Calculated properties

r²SCAN+rVV10 gives 2D NbOBr₂ (monolayer, NbOI₂ prototype) (+2% uniaxial strain along the halogen-bridged direction with the perpendicular axis clamped, polar-start relaxation) (remark: not checked against measurements) a cell length along the metal-oxygen chain axis of 3.869 Å, a halogen-bridged lattice constant of 7.139 Å, a vertical distance between the topmost and bottommost atoms of 4.18 Å, a dimerization amplitude Δd, long minus short M–M distance across the halogen bridges of 1.049 Å, an in-plane polarization P_2D of 126 pC/m and an effective charge per metal atom averaged over the polar displacement of 9.8 e.
DFT (LDA) predicts that 2D NbOCl₂ (monolayer, NbOI₂ prototype) (under -2% uniaxial strain along the chain axis, halide-bridged axis clamped, relaxed from polar starting geometry) (remark: not checked against measurements; it has no polar well) has a cell length along the metal-oxygen chain axis of 3.745 Å, a halogen-bridged lattice constant of 6.590 Å, a vertical distance between the topmost and bottommost atoms of 3.85 Å, a dimerization amplitude Δd, long minus short M–M distance across the halogen bridges of 0.782 Å, a σ^2D along the metal–oxygen chain axis (positive if tensile) of -3.86 N/m and an in-plane 2D stress along the halogen-bridged direction (positive = tensile) of 0.04 N/m.